First-principles data

Crystal & Case & Theory & Remark & Fragmentation energy into adsorbed clusters of 2 and 2 atoms [eV] \\
\hline
a 4-atom Rh cluster on α-cristobalite SiO2(101) with 2.4 OSiMe3 and 2.4 OH per nm² & lowest form found, unreacted with the surface & r2SCAN+rVV10 & this method missed its lab check; may include a change of the surface itself; an atom lies within the surface; rests on an intact structure that is metastable against reacting with the surface & 2.40 \\